DFT results

[r²SCAN+rVV10] Rb3At2Br [Immm, No. 71]: electron effective mass for density of states calculations = 0.31 mₑ, Nc at 300 K = 4.3e+18 cm⁻³, energy separation between the two lowest conduction bands = 1.91 eV, effective hole mass = 1.7 mₑ, valence-band density-of-states effective mass = 2.0 mₑ, effective density of states in the valence band at 300 K = 7.3e+19 cm⁻³
[r²SCAN+rVV10] Y8Ge3Se3S [R-3m, No. 166]: unscreened plasma energy of the conduction electrons = 2.32 eV, energy of the lowest plasmon mode = 15.80 eV, total solar absorptance of an opaque surface = 59 %, luminous transmittance T_lum for a 10 nm thin film = 42 %, spectral extent of optical hyperbolicity = 0.00 eV, mean imaginary dielectric constant ε₂ due to interband transitions at wavelengths of 800 to 2500 nm = 18